DFT results

| crystal | symmetry | system | method | remark | result |
|---|---|---|---|---|---|
| Bi3SbS6 | - | (110) film, about 8 Å thick (on the ordered crystal's own axes), with O for the outermost S | HSEsol | - | conduction band minimum below the vacuum level 3.68 eV |
| Ga₂Mn₂Sc₂C(010) surface | C2/m, no. 12 | film thickness 8.2 Å | DFT (r2SCAN) | doubtful: the cells may be in different spin or electronic states, so their differences needn't come from the stated change | magnetic moment 0.28 μB per atom |
| Ti₃Se₄(010) surface | C2/m, no. 12 | film thickness 3.5 Å | hybrid DFT (HSE06) | doubtful | calculated minimum direct band gap 0.443 eV |
| PtCaGe | P31m, no. 157 | neutral Ca(Pt) (next to 6 Ca and 3 Ge), relative to the pure elements, supercell of 27 atoms | DFT-PBEsol | - | ΔEf 2.95 eV |
| SnLaO | - | (100)-oriented film, roughly 10 angstroms thick, using the ordered phase's crystallographic axes, outermost lanthanum atoms replaced by lutetium | PBEsol+U | - | work function 3.43 eV |
| Zn₂CuRu(110) surface | Fm-3m, no. 225 | film thickness 6.2 Å | DFT-PBEsol | - | specific surface energy 1.80 J m⁻² |
| Al₃Zn₄CuLa₂ | P-4m2, no. 115 | neutral Cu(Al) (5-fold site), 30-atom supercell | DFT (LDA) | - | average DOS within approximately ±0.4 eV of the Fermi level 0.527 states/eV per atom |
| Zn₂PdF₆ | P-31m, no. 162 | neutral Pdᵢ, 27-atom supercell | DFT (r2SCAN) | doubtful: a missing or small moment may come from starting with too little spin, or none | average DOS within approximately ±0.4 eV of the Fermi level 0.219 states/eV per atom |